DFT results

With PBE+D4, we obtain for the (10-10) surface of wurtzite ZnO (space group P63mc) (11.2 Å film) (remark: doubtful: it includes the strain energy of another functional's geometry) a surface energy σ of 1.20 J m-2. With rVV10, we obtain for a freestanding sheet of monoclinic YVS₆ (space group #6) (thickness 1 layer) a density of states within about 0.2 eV of the Fermi energy of 0.301 states/eV per atom. Calculations on boron on the carbon site (BC) (site 2 of 4) in trigonal ZrTa₂C₃ (space group #164) (site fraction 1/18) with PBEsol yield a density of states within about 0.4 eV of the Fermi energy of 0.274 states/eV per atom. Calculations on a (100) film of TiIrSi2 (about 8 Å thick (on the ordered crystal's own axes), with Ru for the outermost Ir) with PBEsol yield a density of states within about 0.2 eV of the Fermi energy of 0.593 states/eV per atom. With PBE, we obtain for hexagonal CaAgP(101̄0) (space group #189) (18.3 Å thick film) an E_vac − EF of 2.55 eV. Calculations on Al5BN4P2 (space group P3m1) with PBE+D3 yield a density of states within about 0.4 eV of the Fermi energy of 0.121 states/eV per atom. Calculations on a neutral oxygen vacancy (VO) (site 2 of 3) in trigonal Na₁₄Mn₂O₉ (space group #147) (cell size N_atoms = 25) with PBEsol yield a total magnetization of the cell of 10 Bohr magnetons and a largest on-site spin moment of 4.081 Bohr magnetons. With PBE, we obtain for zirconium on the hafnium site (ZrHf) in trigonal HfTi₂N₃ (space group #164) (dopant: Zr, 16.7%) (remark: doubtful: the k-mesh, or the interpolation on it, may be too coarse) a density of states within about 0.4 eV of the Fermi energy of 0.376 states/eV per atom. With PBEsol, we obtain for hexagonal CoAg₂Sn₂ (space group #187) an elastic stiffness coefficient c33 of 202.4 GPa, an elastic stiffness coefficient c44 of 42.95 GPa, a νH of 0.316, a polycrystalline longitudinal elastic wave velocity vl of 4.332 km s⁻¹, a polycrystalline transverse sound velocity of 2.246 km s⁻¹ and a Debye temperature derived from elastic moduli of 284.0 K. With PBE, we obtain for K2NiF4-type barium orthostannate(001) (13.3 Å thick film) an electron affinity (EA) of 1.00 eV. Calculations on tetragonal GaAl₂As₃(100) (space group #119) (10.1 Å thick film) with PBE+D3(BJ) (remark: doubtful: it includes the strain energy of another functional's geometry) yield a surface energy σ of 0.96 J m-2. Calculations on the (10-10) surface of wurtzite GaAs (space group P63mc) (6.9 Å film) with HSE06@PBE yield an electron affinity (EA) of 3.61 eV. When GaAs (F-43m) is measured, the electron affinity is 4.07 eV (p-type). Calculations on fcc scandium(111) (8.1 Å thick film) with r2SCAN yield a ⟨dNN⟩ of 3.253 Å, a film thickness (nucleus to nucleus) of 5.283 Å and a shortest interatomic distance of 3.253 Å. With PBE+D3(BJ), we obtain for the (11-20) surface of CaFCl (space group P63/mmc) (5.9 Å film) an ionization potential of 6.33 eV. Calculations on hexagonal Li₃Bi (lithium bismuthide) (space group #194) with PBE yield an E_f of -0.54 eV atom⁻¹. In the lab, Li3Bi (Fm-3m) shows a formation enthalpy of -232.3 kJ/mol. Calculations on hexagonal Tl (thallium) (space group #194) with r2SCAN yield a density of states within about 0.4 eV of the Fermi energy of 0.413 states/eV per atom. With vdW-DF-C09, we obtain for a neutral zirconium vacancy (VZr) in tetragonal HfZrO₄ (HZO) (space group #115) (48-atom simulation cell, with respect to the elemental phases) (remark: doubtful: it includes the strain energy of another functional's geometry) a defect formation enthalpy ΔHf of 16.85 eV. With PBEsol, we obtain for trigonal CaMg₂Sb₂(0001) (space group #164) (22.4 Å thick film) a surface energy σ of 0.59 J m-2. Calculations on aluminum on the silicon site (AlSi) (site 1 of 2) in trigonal Ge₃Si (space group #156) (site fraction 1/8) with GFN1-xTB (tight binding) yield a calculated HOMO-LUMO gap of 0.000 eV. Calculations on anatase iridium oxide (space group #141) with r2SCAN yield a density of states within about 0.4 eV of the Fermi energy of 0.511 states/eV per atom. With r2SCAN, we obtain for monoclinic Na₂CoRuO₄(010) (space group #12) (7.6 Å thick film) a magnetization M of 0.61 μ_B/atom. Calculations on orthorhombic Sn₄Ge₂HfSiO₁₆ (space group #69) with PBE yield a calculated E_gap of 1.08 eV. With LDA, we obtain for a (010) film of SiO2 (about 9 Å thick, with S for the outermost O) an ionization potential of 6.26 eV. Calculations on aluminum on the zinc site (AlZn) in CsCl-type LaZn (site fraction 1/16) with r2SCAN (remark: doubtful: it includes the strain energy of another functional's geometry) yield a substitutional energy of -0.09 eV.